amorphous SiO₂ with a surface OH density of 4.1 nm⁻², etch step (*O)3SiF + CH2F2(g) → (*O)2SiF2 + *OCH2F (CH2F2 breaking the Si-O back bond), attack on the 1.63 Å bond of the Si with pre-reaction bonds to F (1.58 Å) and O (1.60, 1.61, 1.63 Å), in a cell of 1.45 nm²; HSE06-D3(BJ)//r2SCAN+rVV10 (remark: not checked against measurements; one patch of a glass that a learned potential made; one site of one small amorphous model; the reference surface relaxed to a lower form; the surface is metastable, as it has a lower form); adsorption energy E_ads before reaction (negative = exothermic): -0.36 eV; ΔE_rxn from isolated reactants to product: -1.31 eV; ΔE_r for the best of the sites examined (separated reactants to product): -1.43 eV
F-terminated Si(100)-(2×1) (one F per dimer atom), etch step (*Si)2(*SiF)CF + HF(g) → (*Si)(*SiF)CHF + *SiF (HF breaking the C-Si back bond; C in place of the reacting Si atom), periodic slab with a lateral area of 1.18 nm²; r2SCAN+rVV10 (remark: not checked against measurements); adsorption energy E_ads before reaction (negative = exothermic): -0.43 eV; ΔE_rxn from isolated reactants to product: -0.99 eV